r2SCAN+rVV10 predicts that a surface Ir atom (bonded to 9 Ir, and to Cl and Si of the adsorbate; level with the adsorbate-free surface's top heavy atom) beside reacted SiH2Cl2 (split into Cl2Si (on Ir) and 2 × H (on Ir)) on bare (111)-oriented iridium surface (at a coverage of 0.98/nm²) (remark: other products may be lower) has a lower end of the Ir–Ir bond-length range of 2.68 Å, a longest Ir–Ir bond of 2.80 Å, an Ir–Cl bond length to the adsorbate of 2.65 Å and an Ir–Si bond length to the adsorbate of 2.91 Å.